First-principles data

Formula & Symmetry & Theory & Remark & E$_{mix}$ (ref. Hg$_{2}$OS and Hg$_{2}$OTe, both Cm) [meV atom⁻¹] \\
\hline
Hg$_{4}$O$_{2}$TeS & Cm & MACE-MPA-0 (machine-learned potential) & doubtful: the cell and its end members may not have kept one structure & 4.111 \\